Calculated properties

When Ga2 Mg1 N4 Sn1 [I-42m, tetragonal] is calculated with r²SCAN, the highest phonon frequency is 720 cm-1, the highest longitudinal phonon frequency at gamma is 720 cm-1, the mean phonon frequency is 405 cm-1, the Debye temperature of the mean phonon frequency is 777 K, the widest phonon gap is 144 cm-1 and the zero point energy is 75.3 meV/atom.

We ran r²SCAN on Ti4SiN3 [P63/mmc] and found that its highest phonon frequency is 599 cm-1, its mean phonon frequency is 366 cm-1, its Debye temperature of the mean phonon frequency is 703 K, its widest phonon gap is 91 cm-1, its zero point energy is 68.1 meV/atom and its isochoric specific heat at 298 K is 0.581 J/(g K).